Simulation summary

GGA-PBEsol predicts that In5PAs2Sb2 in No. 44 has a compression modulus of 51 GPa.

MACE-MPA-0 (machine-learned potential) predicts that Rh10SiGe5 in No. 6 has a compression modulus of 192 GPa.

PET-OMAD-S (machine-learned potential) predicts that Ag2LaSrGe2 in No. 164 (remark: doubtful: it relaxed to a cell whose proportions differ from the given one's by over 8%) has a compression modulus of 58 GPa.

MACE-MPA-0 (machine-learned potential) predicts that Al2Zn9Mg3 in No. 71 has a compression modulus of 57 GPa.

GGA-PBEsol predicts that CuRh2W in No. 139 has a compression modulus of 287 GPa.

MACE-MPA-0 (machine-learned potential) gives Ir3Nb in No. 194 a compression modulus of 358 GPa.

HSEsol gives InY4S3 in No. 139 a compression modulus of 84 GPa.

PET-MAD-S 1.6 (machine-learned potential) predicts that Ag3Ti3S8 in No. 166 has a compression modulus of 75 GPa.

MACE-MPA-0 (machine-learned potential) gives Y3MnAl3Ge2 in P-62m a compression modulus of 73 GPa.

PET-OMAD-S (machine-learned potential) predicts that WNbB in No. 63 has a compression modulus of 256 GPa.

PET-OMAD-S (machine-learned potential) gives Cd2SnSe2S2 in P1 a compression modulus of 29 GPa.

GGA-PBEsol gives ScGeTe in No. 129 a compression modulus of 74 GPa.

GGA-PBEsol predicts that ZnHgMgTe3 in No. 44 has a compression modulus of 42 GPa.

LDA gives BiCdK in No. 129 a compression modulus of 30 GPa.

GGA-PBEsol gives Ni6HfGe6 in No. 191 a compression modulus of 172 GPa.

MACE-MPA-0 (machine-learned potential) gives Ga4Ni6WMo in No. 139 a compression modulus of 192 GPa.